[r2SCAN on HSE06 geometries] monoclinic HfO2 [P21/c], La on Hf's site next to Sc on Hf's site, charge -1, spin 1/2, about C1 symmetry, nucleus: O with 1 O at 2.11 Å, 3 Hf at 2.16 to 2.18 Å and 1 Sc at 2.63 Å, 2.11 Å from the atom with the most spin (remark: this charge is never the stable one; in a test radical the isotropic part was over 25% off the all-electron value): isotropic ¹⁷O hyperfine coupling a = -98.8 MHz, axial ¹⁷O hyperfine coupling b (A∥ = a + 2b) = -72.1 MHz